Simulation summary

Within r2SCAN, tetragonal Dy-Mg compound DyMg₇ in I4/mmm, No. 139 is found to have a spectral bandwidth of optical hyperbolicity of 0.00 eV, a chroma C* of 1, a perceptual lightness L* of 89, an a* value of 1, a colour coordinate b* of 0.0 and a minimum ħω_p over polarizations of 4.13 eV.
monoclinic CuAuO₂ (copper gold oxide) in P2₁/c, No. 14 (temperature: 600, bands: hse06, carriers: holes, doping: 19) was studied in phonons at Γ and the response to a field (r²SCAN+U), where its static dielectric constant used in AMSET equals 14.8 and its polar phonon effective energy ħω_eff equals 22 meV.
Bi2Th2O6Se in Pnnm was studied in HSE06, where its net magnetic moment μ equals 0.00 μB per atom.
Within r2SCAN, the (103) face of tetragonal HfNb₁₂O₂₉ (hafnium niobium oxide) in I4̄m2, No. 119 is found to have an E_surf of 0.97 J m⁻².